{"compound": "SnGe", "space_group": "P3m1, trigonal", "system": "As substitutional on Ge (site 2 of 3), substituted fraction x = 1/12", "method": "DFT-PBE", "remark": "doubtful: it includes the strain energy of another functional's geometry", "substitution energy [eV]": 0.12}
{"compound": "MoNiSi", "space_group": "F-43m, cubic", "system": "Fe substitutional on Ni, substituted fraction x = 1/8", "method": "rSCAN", "remark": "doubtful", "density of states within about 0.4 eV of the Fermi level [states/eV per atom]": 0.696, "spin polarisation near the Fermi level [%]": 38.12, "net spin moment of the cell [μB]": 12.43, "largest spin moment on one atom [μB]": 1.466}
{"compound": "tantalum carbide", "space_group": "P63mc, hexagonal", "system": "neutral C vacancy (site 1 of 2), 32 atoms per supercell", "method": "DFT-PBE", "mean outward shift of the defect site's first shell of neighbours [Å]": -0.158, "largest shift of a host atom [Å]": 0.231}
{"compound": "WSSe", "space_group": "P-3m1, trigonal", "system": "2D slab, 4-layer slab", "method": "MS2", "ionization energy [eV]": 4.59}
{"compound": "CrSeTe", "space_group": "P3m1, trigonal", "system": "2D slab, 2-layer slab", "method": "rev-vdW-DF2", "density of states within about 0.2 eV of the Fermi level [states/eV per atom]": 0.547, "spin polarisation near the Fermi level [%]": 65.79, "largest spin moment on one atom [μB]": 2.593}
{"compound": "InGaP2", "space_group": "R3m", "system": "Pb substituting for In (site 1 of 2), 1 in 8", "method": "DFT (LDA)", "remark": "doubtful: it includes the strain energy of another functional's geometry", "substitution energy [eV]": 1.49}
{"compound": "AgPtAu", "space_group": "C2/c", "method": "PET-OMat-S (machine-learned potential)", "bulk modulus [GPa]": 146}
{"compound": "InGa3Se4", "space_group": "P3m1, trigonal", "method": "DFT (LDA)", "calculated widest gap near the Fermi level [eV]": 0.347, "calculated gap between filled and empty levels [eV]": 0.347}
{"compound": "Cd5S4Se (11-20) surface", "space_group": "R3m, rhombohedral", "system": "film thickness 6.2 Å", "method": "DFT-PBEsol", "calculated band gap [eV]": 1.69}
{"compound": "Mg3CdF8", "space_group": "P2/m, monoclinic", "method": "DFT (LDA)", "calculated band gap [eV]": 4.58}
{"compound": "Nb4Co4Sn3Pb", "space_group": "P-43m, cubic", "system": "Bi substitutional on Sn, substituted fraction x = 1/6", "method": "DFT (LDA)", "remark": "doubtful: it includes the strain energy of another functional's geometry", "substitution energy [eV]": 1.32}
{"compound": "B2 ZrOs", "method": "DFT (LDA)", "density of states within about 0.2 eV of the Fermi level [states/eV per atom]": 0.210, "mean Fermi velocity [10⁵ m/s]": 8.916}
{"compound": "ZnSnPAs", "space_group": "Cc", "system": "(010) surface, 12.3 Å film", "method": "HSE03", "calculated band gap [eV]": 0.99}
{"compound": "CdI2-type magnesium iodide", "system": "2D slab, number of layers: 1", "method": "HSE06+D3(BJ)", "calculated smallest direct gap [eV]": 5.085}
{"compound": "CdMgS2", "space_group": "P3m1, trigonal", "system": "neutral O in an interstitial position, 36-atom cell, chemical potentials of the pure elements", "method": "DFT-PBE", "defect formation energy [eV]": -0.61}
{"compound": "titanium diantimonide (101) surface", "space_group": "I4/mcm, tetragonal", "system": "film thickness 4.4 Å", "method": "DFT-PBE", "mean distance to the nearest neighbour [Å]": 2.788, "distance between the film's outermost nuclei [Å]": 3.478, "shortest distance between two atoms [Å]": 2.784}
{"compound": "MgCu2O3 (010) surface", "space_group": "Pmmn, orthorhombic", "system": "film thickness 9.5 Å", "method": "DFT-PBE", "remark": "doubtful", "spin polarisation near the Fermi level [%]": -7.69}
{"compound": "BaCo2As2", "space_group": "I4/mmm, tetragonal", "method": "DFT-PBEsol", "volume [Å³/atom]": 19.0}
{"compound": "NaSn2", "space_group": "C2/m, monoclinic", "method": "DFT (r2SCAN)", "density of states within about 0.4 eV of the Fermi level [states/eV per atom]": 0.122}
{"compound": "Ge4S7Se", "space_group": "R3m, rhombohedral", "method": "DFT-PBEsol", "lattice constant a [Å]": 6.945, "lattice constant c [Å]": 16.78}
{"compound": "HAl5O8", "space_group": "P63mc, hexagonal", "system": "neutral O vacancy (site 3 of 4), 28 atoms per supercell", "method": "DFT (r2SCAN)", "mean outward shift of the defect site's first shell of neighbours [Å]": -0.043, "largest shift of a host atom [Å]": 0.055}
{"compound": "Mg5S3Te2", "space_group": "I-4m2, tetragonal", "method": "DFT (r2SCAN)", "calculated smallest direct gap [eV]": 2.575}
{"compound": "InGa2As2Sb", "space_group": "P3m1, trigonal", "system": "Se substitutional on Sb, substituted fraction x = 1/4", "method": "DFT-PBE", "density of states within about 0.4 eV of the Fermi level [states/eV per atom]": 0.120}
{"compound": "TaW2 (001) surface", "space_group": "Fmmm, orthorhombic", "system": "film thickness 20.4 Å", "method": "DFT (r2SCAN)", "remark": "doubtful: it includes the strain energy of another functional's geometry", "surface energy [J/m2]": 3.50}
{"compound": "In4TeSe2S", "space_group": "Pm, monoclinic", "system": "2D slab, 2-layer slab", "method": "PBE+D3(BJ)", "hole mass (harmonic mean over directions) [m_e]": 2.240}
{"compound": "Sn2Si3C4Ge", "space_group": "Cm", "system": "neutral Ge-on-Si antisite (next to 2 C), 30-atom cell", "method": "DFT-PBE", "mean outward shift of the defect site's first shell of neighbours [Å]": 0.076, "largest shift of a host atom [Å]": 0.083}
{"compound": "Hf3ZrN4 (100) surface", "space_group": "Imm2, orthorhombic", "system": "film thickness 6.2 Å", "method": "DFT (r2SCAN)", "density of states within about 0.2 eV of the Fermi level [states/eV per atom]": 0.530}
{"compound": "InGaSe2", "system": "sheet", "method": "DFT-PBEsol", "lattice constant a [Å]": 3.862, "lattice constant b [Å]": 20.12, "mean distance to the nearest neighbour [Å]": 2.521, "height between the outermost atoms [Å]": 5.277, "mean distance from Ga to its 4 nearest neighbours [Å]": 2.491}
{"compound": "RbGaF4", "system": "(100)-oriented film, film thickness ~7 Å, plane indexed on the ordered lattice", "method": "DFT (LDA)", "ionization energy [eV]": 8.90}
{"compound": "BaO10", "space_group": "P4/mcc, tetragonal", "method": "PBE+D3(BJ)", "density of states within about 0.4 eV of the Fermi level [states/eV per atom]": 0.607}
{"compound": "ScInN2", "system": "(110)-oriented film, approx. thickness: 9 Å, orientation: {100} (parent cubic basis), substitution: Y for outermost Sc", "method": "DFT-PBEsol", "work function [eV]": 3.35}
{"compound": "Cd3Zn2S5", "space_group": "Cm, monoclinic", "method": "HSE06@PBE", "calculated band gap [eV]": 2.40}